Simulation summary

[GGA-PBEsol] tetragonal Na2HgTe2 (I4/mmm, no. 139): volume = 35.9 Å3/atom
[GGA-PBEsol] orthorhombic La4Cu3Ge (Pmm2, no. 25): crystal density = 7.053 g/cc, nearest-neighbor distance averaged over all atoms = 2.808 angstrom, length of lattice vector a = 4.148 angstrom, length of lattice vector b = 4.292 angstrom, lattice parameter c = 10.83 angstrom, mean separation ⟨d⟩ between copper and its 9 closest neighbors = 2.979 angstrom
[HSE] 8H-SiC (P63mc), at 6 GPa: theoretical band gap E_g = 2.65 eV [observed: SiC (8H, P63mc) at ambient pressure: band gap 2.86 eV (indirect, exciton gap)]
[optB88-vdW] tetragonal Pd2Au2Zn (I4/mmm, no. 139): heat of formation = -0.30 eV atom⁻¹
[HSE] tetragonal CuAgHgSnS4 (I-4, no. 82), +1.5% equibiaxial strain in (001): theoretical lowest direct bandgap = 0.814 eV, E(ε) − E(0) = 1.853 meV per atom, mean in-plane normal stress in the tension-positive convention = 0.914 GPa
[GGA-PBEsol] tetragonal Al3P2As (I-4m2, no. 119), +1% equibiaxial strain in (110): strain along the (110) plane normal = -1.040 %
[PET-OMAD-S (machine-learned potential)] tetragonal CuAl2BiSe2 (I-4m2, no. 119): heat of formation = -0.29 eV atom⁻¹
[r²SCAN] tetragonal BaAg3Ga (I4mm, no. 107) (remark: without LO-TO splitting): highest Γ-point phonon frequency = 171 cm-1